DFT results

Y$_{2}$BiO$_{2}$ [I4/mmm] by DFT (r2SCAN) → states at the Fermi level 0.12 per eV per atom
YIr [Pnma] by DFT (r2SCAN) → states at the Fermi level 0.24 per eV per atom
Sr2Ag7Al3 [P2/m] by DFT (r2SCAN) → states at the Fermi level 0.42 per eV per atom
Nb$_{12}$IrAl$_{3}$ [Pmmm] by DFT (r2SCAN) → states at the Fermi level 0.97 per eV per atom
Sr2Sc4As3O2 [I4/mmm] by DFT (r2SCAN) → states at the Fermi level 0.39 per eV per atom
Ba$_{2}$Au$_{3}$Sb [Fmmm] by DFT (r2SCAN) → states at the Fermi level 0.32 per eV per atom
Ti$_{4}$CBi$_{2}$ [Pbam] by DFT (r2SCAN) → states at the Fermi level 0.70 per eV per atom
Lu$_{5}$Pd$_{2}$Sb [I4/mcm] by DFT (r2SCAN) → states at the Fermi level 0.44 per eV per atom
Hf$_{2}$ZrGaN [Cmcm] by DFT (r2SCAN) → states at the Fermi level 0.49 per eV per atom
CaAg4As2 [R-3m] by DFT (r2SCAN) → states at the Fermi level 0.090 per eV per atom
V$_{2}$Co$_{2}$Pt [P4/mbm] by DFT (r2SCAN) → states at the Fermi level 0.40 per eV per atom
La9Sb5O5 [P4/n] by r2SCAN+rVV10 → states at the Fermi level 0.34 per eV per atom
LaSc2Pd [P4/mmm] by DFT (r2SCAN) → states at the Fermi level 0.53 per eV per atom
Sr$_{2}$AgSi$_{2}$ [C2/m] by DFT (r2SCAN) → states at the Fermi level 0.47 per eV per atom
Ca$_{3}$Ni$_{4}$Al$_{4}$ [I$\bar{4}$3m] by DFT (r2SCAN) → states at the Fermi level 0.42 per eV per atom
Cu$_{2}$AuZn$_{2}$ [C2/m] by DFT (r2SCAN) → states at the Fermi level 0.23 per eV per atom
SrPdScSe$_{3}$ [Cmcm] by DFT (r2SCAN) → states at the Fermi level 0.53 per eV per atom
Mo3NiPtN [P213] by DFT (r2SCAN) → states at the Fermi level 0.28 per eV per atom
Nb$_{2}$MnGa$_{3}$ [R$\bar{3}$m] by DFT (r2SCAN) → states at the Fermi level 0.40 per eV per atom
Sr$_{5}$Ge$_{7}$ [P$\bar{6}$2m] by DFT (r2SCAN) → states at the Fermi level 0.33 per eV per atom
ZrTi$_{2}$Ni$_{4}$As$_{4}$ [Pm] by DFT (r2SCAN) → states at the Fermi level 0.23 per eV per atom
Mg8Sn4Bi [Pm-3m] by DFT (r2SCAN) → states at the Fermi level 0.26 per eV per atom
FeRh$_{2}$Ir$_{8}$ [C2/m] by DFT (r2SCAN) → states at the Fermi level 0.95 per eV per atom
YCo3Si2 [Imma] by DFT (r2SCAN) → states at the Fermi level 0.28 per eV per atom